Q: What does r2SCAN+rVV10 give for acetone adsorbed on bare β-Mo2N(001) (coverage 0.69 per nm², intact) (remark: this method missed its lab check; the surface is metastable, as it has a lower form)?
A: The adsorption energy (negative if bound) is -1.86 eV.

Task: estimate the ωB97M-V//r2SCAN+rVV10 result for CoCp(CO)2 adsorbed on chlorinated monoclinic HfO2(-111), with 2.3 terminal Cl and 6.9 bridging Cl per nm² (molecular adsorption, coverage 0.76 nm⁻²) (remark: not checked against measurements).
Answer: adsorption energy (negative if bound) -0.63 eV

Q: What does RPBE//rev-vdW-DF2 give for surface-bound MoI₃ on (101̄1)-oriented hexagonal MoSi₂ with silicon termination (remark: the same calculation in rev-vdW-DF2 missed its lab check; the surface itself rearranges; some starts fell apart, so it may be short-lived)?
A: The adsorption energy E_ads (negative = bound) is -2.59 eV and the formation energy E_f with respect to solid molybdenum and gaseous HI and H₂ is -2.25 eV.

Task: estimate the ωB97M-V//r2SCAN+rVV10 result for HNMe2 adsorbed on amorphous Al2O3 with 7.2 OH per nm² (molecular adsorption, coverage 0.90 nm⁻²) (remark: not checked against measurements; one small patch, and a learned potential made the glass; the surface is metastable, as it has a lower form).
Answer: adsorption energy (negative if bound) -1.55 eV